Calculated properties

r²SCAN+D3(BJ)-ATM run on Hg3Mg2Te7Zn2 (P1), point defect Al_Zn (site 1 of 2), sublattice concentration 1/4 finished: substitutional energy = 0.87 eV
r²SCAN+rVV10 run on YAG (Y3Al5O12) (Ia-3d), Hf substituting for Y, 1 in 12 finished: calculated largest spacing between adjacent energy levels near the Fermi level = 4.490 eV, calculated energy of the lowest unoccupied state relative to the highest occupied state = 0.433 eV [experimental value: undoped Y3Al5O12 (garnet, Ia-3d): optical gap 6.2 eV (approximate, ultraviolet absorption)]
r²SCAN+SOC run on Al5InP4Sb2 (P3m1), point defect Sn_Al (site 1 of 5), sublattice concentration 1/15 finished: substitutional energy = 1.84 eV
r2SCAN run on La3O6Sc (Amm2) finished: formation energy from the elements = -3.70 eV atom⁻¹